DFT results

Calculations on Mg4Mn5As6O24 (space group Pc) (element: Mg) with r2SCAN+U yield an energy above rivals once emptied of Mg of 125 meV per atom.